Simulation summary

HSE run on monoclinic HfO2 [P21/c], La on Hf's site next to Sc on Hf's site, charge -1, spin 1/2, about C1 symmetry, nucleus: Hf with 7 O at 2.05 to 2.22 Å, 3.05 Å from the atom with the most spin (remark: this charge is never the stable one) finished: net unpaired spin inside the atomic Voronoi polyhedron = -0.005 electrons, d-orbital spin population in the atom's PAW sphere = -0.005 electrons
HSE run on 4H-SiC, sulfur–beryllium complex (S_C–Be_Si), 4H polytype, charge +1, spin 1/2, on the hexagonal site of Si and the quasi-cubic site of C, about C1 symmetry, nucleus: Si with 4 C at 1.87 to 1.89 Å, 1.87 Å from the atom with the most spin, the higher in isotropic coupling's size of 2 such finished: net unpaired spin inside the atomic Voronoi polyhedron = 0.003 electrons, s-orbital spin population in the atom's PAW sphere = -0.003 electrons, site-projected net spin of p character (PAW sphere) = -0.005 electrons, d-orbital spin population in the atom's PAW sphere = 0.009 electrons